Calculated properties

- LiAgO (Cmmm, no. 65): r2SCAN (remark: doubtful: the cell and its end members may not have kept one structure) ΔE<sub>mix</sub> vs. P42/mnm Li<sub>2</sub>O and P42/mnm Ag<sub>2</sub>O -24.76 meV per atom
- LiAg<sub>3</sub>O<sub>2</sub> (Amm2, no. 38): RPA@r²SCAN (remark: doubtful: the cell and its end members may not have kept one structure) ΔE<sub>mix</sub> vs. P42/mnm Li<sub>2</sub>O and P42/mnm Ag<sub>2</sub>O -23.70 meV per atom